CoNiCu3Al5 (P4mm), (110) surface, 6.2 Å film / DFT (PBEsol) / work function 4.76 eV
TaNb2W2Mo (#38), (010) face, 4.5 Å slab / DFT (r2SCAN) / surface energy 2.86 J/m2